Q: What does rev-vdW-DF2//r²SCAN+rVV10 give for the reaction O-H* + HfCl4 → O-HfCl3* + HCl at a full inhibitor layer of benzotriazole (bound by benzotriazole + OH* → C6H4N3* + H2O; 4.2 per nm²), less one molecule per cell, on amorphous HfO2 with 6.7 OH per nm² (1.19 nm² cell) (remark: not checked against measurements; one patch of a glass that a learned potential made)?
A: The overall reaction energy, separated reactants to separated products is -0.31 eV.